Computed values

ordered Au3Sn0.5Ge0.5 in Pmm2, biaxially strained by -1.6% in the (001) plane by PBEsol → electronic DOS in a window of about ±0.2 eV centered on the Fermi energy 0.293 states/eV per atom, mean in-plane stress (negative in compression) -1.538 GPa